[r2SCAN] AsS2 [P21], Ru substituting for S (site 8 of 8), 1 in 16 (remark: doubtful: the moment doesn't fit the electron count, so bands are partly filled on this k-mesh): net spin moment of the cell = 1.899 μB, largest spin moment on one atom = 0.827 μB
[HLE17] Cu4MnSi2S7 [P1], neutral S vacancy (site 2 of 4), 28-atom cell: net spin moment of the cell = 9.998 μB, largest spin moment on one atom = 4.495 μB
[r2SCAN] ordered Hg0.375Zn0.625S0.875Se0.125 [P3m1], neutral Zn vacancy defect (Vac_Zn) (site 5 of 5), 48-atom cell (remark: doubtful: the moment doesn't fit the electron count, so bands are partly filled on this k-mesh): net spin moment of the cell = 0.750 μB, largest spin moment on one atom = 0.116 μB
[PBEsol] Rb2FeSe2O6 [R-3m], In substituting for Fe, 1 in 4: net spin moment of the cell = 11 μB, largest spin moment on one atom = 3.307 μB
[LDA] Bi1 Si1 Te3, neutral Si vacancy defect (Vac_Si) in a sheet, 30-atom cell (remark: doubtful: the moment doesn't fit the electron count, so bands are partly filled on this k-mesh): net spin moment of the cell = 0.932 μB, largest spin moment on one atom = 0.069 μB
[TASK] Br4 Cl2 Mn1 Tl2 [I4/mmm], neutral Cl interstitial (Cl_i), 36-atom cell (remark: doubtful): net spin moment of the cell = 13 μB
[PBEsol] In1 S3 Y1 Zn1 [Cmcm], neutral Zn on the In site (Zn_In), 36-atom cell: net spin moment of the cell = 1 μB, largest spin moment on one atom = 0.382 μB
[WC] Ba2 O3 Zn1 [C2/c], Co-for-Zn substitution (Co_Zn), 1 in 4: net spin moment of the cell = 3 μB, largest spin moment on one atom = 2.371 μB
[HSE06] MgCu2O3 [Pmmn], Fe substituting for Mg, 1 in 8: net spin moment of the cell = 2 μB, largest spin moment on one atom = 4.143 μB
[r2SCAN+rVV10] scheelite ScVO4, Ti-for-vanadium substitution (Ti_V), 1 in 8: net spin moment of the cell = 0.981 μB, largest spin moment on one atom = 0.113 μB
[r2SCAN] Be1 Cu2 I4 [I-42m], Zn-for-Cu substitution (Zn_Cu), 1 in 10: net spin moment of the cell = 1 μB, largest spin moment on one atom = 0.411 μB
[r2SCAN+D3(BJ)] Hf1 S6 Ti1 Zr1 [P3m1], N-for-S substitution (N_S) (site 1 of 6), 1 in 24 (remark: doubtful): net spin moment of the cell = 0.333 μB, largest spin moment on one atom = 0.050 μB
[WC] Cr1 K1 O8 S2 [P-3], vanadium-for-S substitution, 1 in 6: net spin moment of the cell = 8 μB, largest spin moment on one atom = 2.425 μB
[r2SCAN] Ba2 O4 V1 [P2_1/c], As-for-O substitution (As_O) (site 4 of 4), 1 in 16: net spin moment of the cell = 3 μB, largest spin moment on one atom = 0.742 μB
[BEEF-vdW] Fe6Ga2B [P31m], neutral Ga vacancy, 27-atom cell (remark: doubtful): net spin moment of the cell = 42.16 μB
[DD-r2SCANH] Cd2 Hg1 S2 Te1 [I-4m2], P-for-Te substitution (P_Te), 1 in 5 (remark: doubtful): net spin moment of the cell = 1 μB
[LDA] ordered Mg0.75Hg0.25Se [P-43m], Tl-for-Hg substitution (Tl_Hg), 1 in 4: net spin moment of the cell = 0.907 μB, largest spin moment on one atom = 0.159 μB
[r2SCAN] cubic perovskite CsSrF3, S-for-F substitution (S_F), 1 in 21: net spin moment of the cell = 1 μB
[PBEsol] Rb2ReFCl5 [I4mm], neutral Rb vacancy, 36-atom cell: net spin moment of the cell = 11 μB, largest spin moment on one atom = 1.376 μB
[r2SCAN+D3(BJ)] Cd2 Mg3 Se6 Zn1 [P3m1], As-for-Se substitution (As_Se) (next to 1 Mg and 3 Zn), 1 in 24: net spin moment of the cell = 1 μB, largest spin moment on one atom = 0.360 μB
[r2SCAN] Cu2 Ge1 S2 Se2 Zn1 [Fmm2], neutral Cu on the S site (Cu_S), 40-atom cell: net spin moment of the cell = 0.996 μB, largest spin moment on one atom = 0.131 μB
[r2SCAN+D3(BJ)] O5 Si1 Ti1 Zn1 [Cc], Sb-for-Si substitution (Sb_Si), 1 in 4: net spin moment of the cell = 1 μB, largest spin moment on one atom = 0.146 μB
[PBEsol] Cs1 I1 O3 [R3m], Si-for-I substitution (Si_I), under -1.6% of biaxial strain in the (0001) plane, 25% Si: net spin moment of the cell = 0.998 μB, largest spin moment on one atom = 0.134 μB
[PBEsol] Ca1 Mg2 Mn1 Se4 [Fmmm], As-for-Se substitution (As_Se) (next to 1 Ca, 4 Mg and 1 Mn), 1 in 16: net spin moment of the cell = 1 μB, largest spin moment on one atom = 4.235 μB